DFT results

compound & space group & case & method & result \\
\hline
C15 ZrCo2 & Fd-3m & -1.6% uniaxial strain along [001] & EAM (force field) & E$_{strain}$ 1.509 meV/atom; σ$_{uniaxial}$ (tensile > 0) -2.168 GPa \\
Hf3ZrSn2 & P-4m2 & -1.5% biaxial strain in the (001) plane, other dimensions held & PET-OMat-S (machine-learned potential) & E$_{strain}$ 5.824 meV/atom; average in-plane stress (σ$_{xx}$ + σ$_{yy}$)/2 (tensile > 0) -2.878 GPa \\
Li$_2$O$_4$PTl & #121 & -1.5% uniaxial strain along [100], other dimensions held & r²SCAN & E$_{strain}$ 0.878 meV/atom; σ$_{uniaxial}$ (tensile > 0) -1.532 GPa \\
HgMg$_4$S$_2$Se$_3$ & #160 & +3.6% shear strain between [11-20] and [0001] & BEEF-vdW & E$_{strain}$ 1.483 meV/atom; shear stress τ 0.521 GPa \\
Hf3PtS3Se5 & P3m1 & -2% biaxial strain in the (0001) plane & rVV10 & E$_{strain}$ 9.092 meV/atom; average in-plane stress (σ$_{xx}$ + σ$_{yy}$)/2 (tensile > 0) -3.117 GPa \\
GaAl2N3 & P4/nmm & +1.2% biaxial strain in the (110) plane & PET-OMat-S+D3(BJ) (machine-learned potential) & E$_{strain}$ 3.092 meV/atom; average in-plane stress (σ$_{xx}$ + σ$_{yy}$)/2 (tensile > 0) 4.617 GPa \\
GeAs2Te4 & R-3m & -3.6% uniaxial strain along [1-100] & rVV10 & E$_{strain}$ 7.875 meV/atom; σ$_{uniaxial}$ (tensile > 0) -2.380 GPa \\
AlCu & #221 & +2.4% biaxial strain in the (001) plane, other dimensions held & EAM (force field) & E$_{strain}$ 27.16 meV/atom; average in-plane stress (σ$_{xx}$ + σ$_{yy}$)/2 (tensile > 0) 14.02 GPa \\
Ba2Lu2O5 & P4/mmm & +3% biaxial strain in the (001) plane & r2SCAN+D4 & E$_{strain}$ 22.97 meV/atom; average in-plane stress (σ$_{xx}$ + σ$_{yy}$)/2 (tensile > 0) 7.008 GPa \\
Si$_7$Sn & #38 & +2.25% uniaxial strain along [001] & GGA-PBEsol & E$_{strain}$ 3.438 meV/atom; σ$_{uniaxial}$ (tensile > 0) 2.290 GPa \\
As$_4$GaIn$_3$ & #164 & +1.5% shear strain between [1-100] and [0001] & r²SCAN & E$_{strain}$ 0.319 meV/atom; shear stress τ 0.285 GPa \\
MgO$_2$Zn & #166 & -0.8% uniaxial strain along [0001] & MACE-MPA-0 (machine-learned potential) & E$_{strain}$ 0.517 meV/atom; σ$_{uniaxial}$ (tensile > 0) -2.080 GPa \\
chalcopyrite copper gallium telluride & - & +3% uniaxial strain along [110] & r2SCAN+SOC & E$_{strain}$ 5.423 meV/atom; σ$_{uniaxial}$ (tensile > 0) 2.083 GPa \\
Se$_4$Sr$_5$Te & #71 & +2.4% uniaxial strain along [001] & optB88-vdW & E$_{strain}$ 3.459 meV/atom; σ$_{uniaxial}$ (tensile > 0) 1.431 GPa \\
HfS3 & P21/m & -4.5% uniaxial strain along [010], other dimensions held & r2SCAN+D3(BJ) & E$_{strain}$ 24.61 meV/atom; σ$_{uniaxial}$ (tensile > 0) -8.896 GPa \\
Al2Se5 & I4/m & +1% biaxial strain in the (001) plane, other dimensions held & GGA-PBEsol & E$_{strain}$ 0.613 meV/atom; average in-plane stress (σ$_{xx}$ + σ$_{yy}$)/2 (tensile > 0) 0.487 GPa \\